Simulation summary

- bulk GaAs (F-43m) in which 3.12% of the gallium sites are occupied by cadmium (impurity density 6.9×10²⁰ cm⁻³), regularly spaced neutral dopants, constrained to the pristine r2SCAN cell, no SO coupling: r²SCAN (remark: the same calculation in HSE06 missed its lab check) calculated change in the band gap on doping (between the host-like band edges) -0.052 eV
- Ge (Fd-3m) with Si on 0.781% of the Ge sites (3.4×10²⁰ cm⁻³), periodic array of neutral dopants, at the undoped r2SCAN lattice, no spin-orbit coupling, conduction band edge taken at L: r²SCAN (remark: the same calculation in HSE06 missed its lab check; other states lie between the host-like edges; the band edge that is followed isn't the host's outermost in this method) calculated change in the band gap on doping (between the host-like band edges) 0.006 eV